DFT results

Task: estimate the r2SCAN meta-GGA result for a tantalum-for-hafnium substitution in HfO₂ (Pca2₁, No. 29) (net spin 2 μB at charge -1 and 1 μB at charge -2) (remark: one charge is never the lowest (negative U); such values missed their lab check).
Answer: structural relaxation energy of the q = -1 state from the atomic positions of the q = -2 state 1.67 eV, HR factor, q = -1, starting at the q = -2 geometry 68, effective vibrational quantum ħΩ at charge -1 along the generalized coordinate Q between charge states -1 and -2 21 meV, effective vibrational quantum ħΩ at charge -2 along the generalized coordinate Q between charge states -1 and -2 22 meV and PL FWHM (0 K, hole capture, initial charge -2) 0.45 eV

Task: estimate the HISS result for P on N's site in beta-Si3N4 (P63/m) (on the N site with 3 Si neighbours at a mean 1.74 Å, net spin 0 μB at charge 0 and 1 μB at charge -1) (remark: one charge is never the lowest (negative U); such values missed their lab check).
Answer: structural relaxation energy of the q = 0 state from the atomic positions of the q = -1 state 2.03 eV, HR factor, q = 0, starting at the q = -1 geometry 36, effective vibrational quantum ħΩ at charge 0 along the generalized coordinate Q between charge states 0 and -1 53 meV, structural relaxation energy of the q = -1 state from the atomic positions of the q = 0 state 1.00 eV, HR factor, q = -1, starting at the q = 0 geometry 16 and effective vibrational quantum ħΩ at charge -1 along the generalized coordinate Q between charge states 0 and -1 54 meV

Q: What does HISS give for a chlorine-for-carbon substitution in 4H-SiC (P6₃mc, No. 186) (on the hexagonal site of C, net spin 1 μB at charge 0 and 0 μB at charge -1) (remark: such values missed their lab check)?
A: The structural relaxation energy of the q = 0 state from the atomic positions of the q = -1 state is 0.64 eV, the HR factor, q = 0, starting at the q = -1 geometry is 9.5, the effective vibrational quantum ħΩ at charge 0 along the generalized coordinate Q between charge states 0 and -1 is 63 meV, the structural relaxation energy of the q = -1 state from the atomic positions of the q = 0 state is 0.53 eV, the HR factor, q = -1, starting at the q = 0 geometry is 7.5 and the effective vibrational quantum ħΩ at charge -1 along the generalized coordinate Q between charge states 0 and -1 is 65 meV.

Q: What does HISS give for the iron interstitial paired with the hydrogen interstitial in diamond cubic Si (Fd3̄m, No. 227) (net spin 2 μB at charge +1 and 3 μB at charge 0, in a metastable form at charge +1) (remark: such values missed their lab check)?
A: The structural relaxation energy of the q = +1 state from the atomic positions of the q = 0 state is 0.11 eV, the HR factor, q = +1, starting at the q = 0 geometry is 5.2, the effective vibrational quantum ħΩ at charge +1 along the generalized coordinate Q between charge states +1 and 0 is 22 meV, the structural relaxation energy of the q = 0 state from the atomic positions of the q = +1 state is 0.12 eV, the HR factor, q = 0, starting at the q = +1 geometry is 5.3 and the effective vibrational quantum ħΩ at charge 0 along the generalized coordinate Q between charge states +1 and 0 is 22 meV.